Computed values

magnesium tin oxide (MgSnO$_{2}$) [No. 187] by DFT-PBEsol -> volume 15.4 Å³ per atom
ordered In$_{0.5}$Al$_{0.5}$P$_{0.5}$Sb$_{0.5}$ [No. 160], -1.2% biaxial strain in the (0001) plane by PET-OMat-S (machine-learned potential) -> volume 27.5 Å³ per atom
ordered CuGa$_{0.5}$Al$_{0.5}$O$_{2}$ [No. 12], -1% biaxial strain in the (001) plane by DFT-PBE -> volume 10.7 Å³ per atom
ordered CoGe$_{0.25}$Si$_{0.75}$ [No. 4], at 10 GPa by SevenNet-l3i5 (machine-learned potential) -> volume 10.8 Å³ per atom